Within GGA-PBEsol, VNbB in I4/mmm is found to have a wavenumber of the lowest-lying optical phonon at the Brillouin zone centre (negative if imaginary) of 185.6 cm-1.
Within WC, the (11$\bar{2}$0) SnAgSc surface in P$\bar{6}$m2 (4.7 Å film) is found to have a computed bandgap of 0.0 eV.